Crystal & Space group & Functional & Result \\
\hline
Sr2CuTeO6 & I4/m & r2SCAN+U with independent particles and r2SCAN+U's gap & IPA optical dielectric constant 4.37; absorption coefficient at 589 nm 0.00 per μm; theoretical maximum solar cell efficiency for a film 30 nm thick 5.17 % \\
delafossite AgInO2 & R-3m & HSE06 with spin-orbit coupling where it matters, over all directions & m_e* 0.33 m0 \\